MACE-MPA-0 (machine-learned potential) gives orthorhombic VSi4C4Sn [Imm2, No. 44] a lowest optical phonon at the zone centre (negative if imaginary) of -48.87 cm⁻¹.
vdW-DF-C09 predicts that tetragonal BaPd2Sb2 [P4/mmm, No. 123] has a lowest optical phonon at the zone centre (negative if imaginary) of 53.24 cm⁻¹.
rev-vdW-DF2 predicts that 1T-NbTe2 [P-3m1, No. 164] has a lowest optical phonon at the zone centre (negative if imaginary) of 106.0 cm⁻¹.
SevenNet-0 (machine-learned potential) gives Sr3HfSn2O9 [Cmmm] a lowest optical phonon at the zone centre (negative if imaginary) of -111.2 cm⁻¹.